DFT results

amorphous SiO₂ terminated with free OH groups at 1.4 per nm², etch step (*O)2SiF2 + Cl2(g) → (*O)SiClF2 + *OCl (Cl2 breaking the Si-O back bond; once the site has reacted with 1 HF), at the Si that starts bonded to F at 1.58, F at 1.58, O at 1.59 and O at 1.60 Å, whose 1.59 Å bond breaks, 1.45 nm² cell | r2SCAN+rVV10 (remark: one patch of a glass that a learned potential made; one site of one small amorphous model; the surface is metastable, as it has a lower form) | pre-reaction highest occupied energy level of the slab with respect to vacuum: -8.13 eV | energy of the lowest unoccupied state of the initial slab, referenced to vacuum: -2.26 eV | Δμ⊥ per cell (initial surface → TS, outward positive): 0.18 e Å